Computed values

DFT-r2SCAN predicts that Na4MgNi3O8 in R-3m has a crystal density of 4.47 g/cm^3, an energy above the lowest-energy combination of other phases of -8 meV atom⁻¹, a crystal binding energy relative to isolated atoms of 4.27 eV atom⁻¹ and a density of states at the Fermi energy of 0.23 per eV per atom.